Computed values

Task: estimate the r2SCAN result for Zr3Fe2Si3 (space group Cmcm, No. 63).
Answer: formation energy -0.75 eV atom⁻¹

Task: estimate the r2SCAN result for Sc8C3N (space group R-3m, No. 166).
Answer: formation energy -0.80 eV atom⁻¹

Task: estimate the r2SCAN+U result for K2Mg3Ge5O14 (space group P-1) (no spin).
Answer: formation energy -2.27 eV atom⁻¹

Task: estimate the vdW-DF-cx result for Ag2WSe4 (space group I-42m, No. 121).
Answer: formation energy -0.13 eV atom⁻¹

Q: What does HSE06 give for SrTiN2 (space group P4/nmm)?
A: The formation energy is -1.46 eV atom⁻¹.

Q: What does r2SCAN+rVV10 give for Al4SnSb2Se (space group I-42m, No. 121)?
A: The formation energy is -0.25 eV atom⁻¹.

Q: What does r2SCAN give for LuMoO4 (space group P-1, No. 2)?
A: The formation energy is -2.83 eV atom⁻¹.

Q: What does r2SCAN give for TiCrRh2B2 (space group P-62m, No. 189)?
A: The formation energy is -0.62 eV atom⁻¹.

Task: estimate the r2SCAN+rVV10 result for SbTeSe4 (space group P2/m, No. 10).
Answer: formation energy -0.09 eV atom⁻¹

Task: estimate the r2SCAN result for MnCuAl2 (space group I4/mmm).
Answer: formation energy -0.22 eV atom⁻¹

Task: estimate the r2SCAN result for Sc5Bi4Te (space group I4/m, No. 87).
Answer: formation energy -0.94 eV atom⁻¹

Task: estimate the PBEsol result for LuSnSbO6 (space group P312).
Answer: formation energy -2.16 eV atom⁻¹

Q: What does r2SCAN give for LaGdO2 (space group R-3m, No. 166)?
A: The formation energy is -3.06 eV atom⁻¹.

Q: What does r2SCAN give for Mg6WN8Se (space group Pm, No. 6)?
A: The formation energy is -0.78 eV atom⁻¹.

Q: What does r2SCAN give for TaMnPd6 (space group P4/mmm, No. 123)?
A: The formation energy is -0.43 eV atom⁻¹.

Task: estimate the PBEsol result for Hf2CuGe4 (space group Cmcm).
Answer: formation energy -0.52 eV atom⁻¹

Task: estimate the PBEsol result for Ca3Rh4Ga4 (space group I-43m, No. 217).
Answer: formation energy -0.66 eV atom⁻¹

Task: estimate the HSE06 result for KLa2NbO6 (space group C2/m, No. 12).
Answer: formation energy -3.13 eV atom⁻¹

Q: What does r2SCAN give for Fe3AlC (space group R-3m, No. 166)?
A: The formation energy is -0.03 eV atom⁻¹.

Task: estimate the r2SCAN+rVV10 result for Sn2P2Se6 (space group Pc, No. 7).
Answer: formation energy -0.30 eV atom⁻¹

Q: What does PBEsol give for NaBa2O (space group Cmme, No. 67)?
A: The formation energy is -1.34 eV atom⁻¹.

Task: estimate the r2SCAN+U result for MnFeO3 (space group Ibca, No. 73).
Answer: formation energy -1.84 eV atom⁻¹

Q: What does r2SCAN+rVV10 give for Bi3InTe6 (space group R3m, No. 160)?
A: The formation energy is -0.29 eV atom⁻¹.

Task: estimate the r2SCAN+rVV10 result for BaPdIn3 (space group Cmcm).
Answer: formation energy -0.62 eV atom⁻¹

Task: estimate the r2SCAN result for PaRu2 (space group Cmmm).
Answer: formation energy -0.44 eV atom⁻¹

Q: What does r2SCAN+rVV10 give for OsSbTe (space group P21/c, No. 14)?
A: The formation energy is -0.14 eV atom⁻¹.

Q: What does r2SCAN give for LaHf3N4 (space group R-3m, No. 166)?
A: The formation energy is -1.84 eV atom⁻¹.

Q: What does r2SCAN give for Sr2P2S6 (space group P21/c, No. 14)?
A: The formation energy is -1.33 eV atom⁻¹.

Q: What does HSE06+D3 give for Ag2CdSnSe2S2 (space group C2, No. 5)?
A: The formation energy is -0.40 eV atom⁻¹.

Experiment gives K2SO4 (II, Pnma) a formation enthalpy of -342.66 kcal/mol (298 K).
Q: What does r2SCAN+rVV10 give for K2SO4 (space group P21/m, No. 11) (spin-unpolarized)?
A: The formation energy is -2.05 eV atom⁻¹.

Q: What does r2SCAN give for Fe4GeAs3 (space group R3, No. 146)?
A: The formation energy is 0.14 eV atom⁻¹.

Experimentally, GaS (P63/mmc) has a formation enthalpy of -50 kcal/mol (298 K).
Q: What does r2SCAN+rVV10 give for GaS (space group R-3m)?
A: The formation energy is -0.77 eV atom⁻¹.